Compound & Symmetry & Theory & Calculated DD-RSH-CAM E_g(min. direct) − E_g(fundamental) [eV] \\
\hline
LiAgBr2 & P-4m2 & DD-RSH-CAM with spin-orbit coupling & 0.00 \\
Ga3AsSe2 & P3m1 & DD-RSH-CAM with spin-orbit coupling & 0.00 \\
KAg3S2 (potassium silver sulfide) & P-3m1, No. 164 & DD-RSH-CAM with spin-orbit coupling & 0.30 \\
Ga4SbAs2P & I-42m & DD-RSH-CAM with spin-orbit coupling & 0.00 \\
Bi2CsClF6 & Imm2, No. 44 & DD-RSH-CAM with spin-orbit coupling & 0.20 \\
BiBr3 (bismuth bromide) & C2/m, No. 12 & DD-RSH-CAM with spin-orbit coupling & 0.00 \\
Tl2ICl & P4/mmm, No. 123 & DD-RSH-CAM with spin-orbit coupling & 0.64 \\
2H-GaSb & - & DD-RSH-CAM with spin-orbit coupling & 0.00 \\
ZnGaSe2 (zinc gallium selenide) & P3m1, No. 156 & DD-RSH-CAM with spin-orbit coupling & 0.00 \\
Ag2KPS4 & I-42m, No. 121 & DD-RSH-CAM with spin-orbit coupling & 0.38 \\
Zn3AsBr3 & Pm, No. 6 & DD-RSH-CAM with spin-orbit coupling & 0.00 \\
GaZn2AsTe2 & Imm2, No. 44 & DD-RSH-CAM with spin-orbit coupling & 0.00 \\
HgICl & I212121, No. 24 & DD-RSH-CAM with spin-orbit coupling & 0.00 \\
NaSb3O4I2 & P1, No. 1 & DD-RSH-CAM with spin-orbit coupling & 0.23 \\
NaGeH2O & R-3m, No. 166 & DD-RSH-CAM with spin-orbit coupling & 0.00 \\
InH6P3O6 & R-3, No. 148 & DD-RSH-CAM with spin-orbit coupling & 0.23 \\
BaSnS2 & Cc & DD-RSH-CAM with spin-orbit coupling & 0.09 \\
GaInTeO6 & P312, No. 149 & DD-RSH-CAM with spin-orbit coupling & 0.11 \\
RbCaSb (rubidium calcium antimonide) & P4/nmm, No. 129 & DD-RSH-CAM with spin-orbit coupling & 0.05 \\
NaH & Fm-3m & DD-RSH-CAM & 1.03 \\
NaAgI2 (sodium silver iodide) & Pmn21, No. 31 & DD-RSH-CAM with spin-orbit coupling & 0.00 \\
TiGeO4 & I-4, No. 82 & DD-RSH-CAM with spin-orbit coupling & 0.25 \\
weberite-type TaLa3O7 & - & DD-RSH-CAM with spin-orbit coupling & 0.06 \\
Au2BrCl & Pmma, No. 51 & DD-RSH-CAM with spin-orbit coupling & 0.14 \\